DFT results

We ran GGA-PBE on In2SiO5 (space group Pnma, no. 62) and found that its E_f is -1.99 eV/atom.
We ran r²SCAN on WZrTi2Si8 (space group Amm2) and found that its theoretical energy gap is 0.00 eV.
We ran GGA-PBEsol on Ru4Rh2CoIrAl8 (space group Cmmm, no. 65) and found that its density of electronic states g(E) within roughly 0.4 eV on either side of the Fermi level is 0.445 states/eV per atom.
We ran PBE+U on Cu2H2OS (space group Pm, no. 6) (remark: doubtful: it relaxed to a cell whose proportions differ from the given one's by over 8%) and found that its mean atomic volume is 11.9 A^3/atom.